Simulation summary

| Formula | Case | Functional | Remark | Result |
|---|---|---|---|---|
| gaseous Se(SiMe3)2 | name: bis(trimethylsilyl)selenium | binary-encounter-Bethe (BEB) theory on Hartree-Fock orbitals with an ωB97M-V threshold | not checked against measurements | total electron-impact ionization cross section at 70 eV 28.0 Å²; total electron-impact ionization cross section at 100 eV 26.7 Å²; total electron-impact ionization cross section at 200 eV 20.5 Å²; total electron-impact ionization cross section at 500 eV 11.7 Å²; total electron-impact ionization cross section at 1000 eV 6.99 Å² |
| amorphous InGaZnO_x (In/Ga/Zn molar ratio 1/3/2) | O atom (neighbours Ga at 1.80 Å (which has 4 O), Ga at 1.82 Å (3 O), In at 2.16 Å (6 O); 2.61 Å from the defect) at an O vacancy holding one H (charge +1; as H on metal; the missing O was bonded to 1 In and 2 Ga; nearest metals Ga at 1.9 Å, Ga at 1.9 Å, In at 2.7 Å, Zn at 3.4 Å and In at 3.5 Å) | r2SCAN | such values missed their lab check; a learned potential made the glass | quadrupole coupling C_Q of ¹⁷O 4.79 MHz; field-gradient asymmetry η 0.54 |